Calculated properties

- SnS [Pnma, #62]: vdW-DF-cx ΔE_f -0.5 eV/atom [experiment: formation enthalpy -100 kJ/mol, or -0.518 eV/atom (298 K)]